Within rigid-ion Morse (force field), SnGeSi4O12 (space group #5) is found to have a transverse elastic wave velocity in the polycrystal of 4.503 km/s and a θ_D from the mean sound velocity of 657.9 K. Within GGA-PBE, the (001) surface plane of monoclinic HfO2 (d_slab = 7.9 Å) is found to have a theoretical energy gap of 4.30 eV. As measured, bulk HfO2 (monoclinic, P21/c) has a band gap of 5.7 eV. Within GGA-PBEsol, the (110) surface plane of MnZn (space group #221) (d_slab = 8.3 Å) is found to have a vacuum work function of 4.76 eV. A film, in (001) orientation, of InGaBi2 (thickness ≈ 15 Å, Sb substituted for the outermost Bi) was studied in r2SCAN meta-GGA (remark: doubtful), where its mean density of states in a window of roughly ±0.2 eV centred on E_F equals 0.338 states/eV per atom. The (110) surface plane of zinc-blende AlP (d_slab = 17.5 Å) was studied in HSE06@PBE, where its CBM depth below vacuum equals 4.29 eV. The Zr_Ti defect in TiAl (space group #187) (1 of 18 replaced) was studied in GGA-PBEsol, where its a equals 2.855 angstrom, its c-axis lattice parameter equals 4.638 angstrom, its avg. dopant–NN distance (12 neighbors) equals 2.894 angstrom and its change in cell volume per atom equals 0.983 %. Within GGA-PBE, monoclinic Li2SO4 is found to have an effective mass of electrons of 0.64 m_0. Ga2Al2AsP3 (space group #42) was studied in r2SCAN meta-GGA, where its arithmetic mean of the Voigt and Reuss shear moduli equals 52.24 GPa, its Young's modulus (Voigt–Reuss–Hill average) equals 130.1 GPa, its E_mix (ref. GaAlAs2 and GaAlP2, both P-4m2) equals 3.706 meV per atom, its ν_VRH equals 0.245, its Vickers hardness (empirical model) equals 7.889 GPa and its polycrystalline longitudinal sound velocity equals 6.584 km/s. ZnAl2S4 (space group #160) was studied in PBE+D3(BJ), where its a equals 3.644 angstrom, its c-axis lattice parameter equals 69.70 angstrom, its calculated density equals 3.077 g/cm^3, its avg. NN distance r_NN equals 2.291 angstrom and its avg. interlayer spacing equals 11.62 angstrom. As measured, ZnAl2S4 (P63mc) has a density of 2.6 g/cm³. The (0001) surface plane of LuInO3 (space group #148) (d_slab = 9.8 Å) was studied in GGA-PBEsol, where its ionization potential (IP) equals 3.84 eV. Within DFT-LDA, the (010) surface plane of HfTiGe2 (space group #38) (d_slab = 7.6 Å) is found to have a mean density of states in a window of roughly ±0.2 eV centred on E_F of 0.777 states/eV per atom. Within PBEsol+D3(BJ), a sheet of InGaSe2 (space group P-3m1) (1 layer) is found to have a theoretical energy gap of 1.64 eV. Within PET-OMat-S+D3(BJ) (machine-learned potential), MoSSe (space group #164) is found to have a V/N of 18.6 Å^3/atom. A sheet of In5GaSe6 (space group Cm) (2 layers) was studied in r2SCAN+D3(BJ), where its energy of cleavage equals 0.26 J m-2. Within PW91, HfZr2Sn3N8 (space group #12) (remark: doubtful: the gap is so narrow that the bands may be crossed or inverted) is found to have a theoretical energy gap of 0.09 eV. Sn7C (space group #215) was studied in GGA-PBE, where its V/N equals 30.8 Å^3/atom. Within PET-OMat-S (machine-learned potential), the (010) surface plane of SnGeTe2 (space group #8) (d_slab = 10.7 Å) is found to have a specific surface energy of 0.30 J m-2. The F_H defect in delta-TiH2 (space group #225) (1 of 16 replaced) was studied in SevenNet-l3i5 (machine-learned potential), where its substitution energy equals -2.89 eV. NiIn2 (space group #225) was studied in GGA-PBEsol, where its mean density of states in a window of roughly ±0.4 eV centred on E_F equals 0.458 states/eV per atom. The (100) surface plane of ThGaSi (space group #119) (d_slab = 4.2 Å) was studied in r2SCAN+D3(BJ)-ATM, where its vacuum work function equals 3.64 eV. Within SevenNet-0 (machine-learned potential), CaAl2SnO6 (space group #148) is found to have an arithmetic mean of the Voigt and Reuss shear moduli of 59.05 GPa, a Young's modulus (Voigt–Reuss–Hill average) of 151.1 GPa, a C11 of 278.8 GPa, a C12 of 97.68 GPa, a C13 of 43.97 GPa and a C33 of 157.0 GPa. Within GFN1-xTB (tight binding), NbW2MoSe8 (space group #25) is found to have a mean density of states in a window of roughly ±0.4 eV centred on E_F of 0.307 states/eV per atom. Within GGA-PBEsol, a film, in (11-20) orientation, of ScAlN2 (≈9-Å-thick layer, film plane {110} in the underlying cubic frame) is found to have a theoretical lowest direct band-gap energy E_dir of 1.362 eV. A 2D form of ZrTiTeSe3 was studied in DFT-LDA, where its mean density of states in a window of roughly ±0.4 eV centred on E_F equals 0.280 states/eV per atom.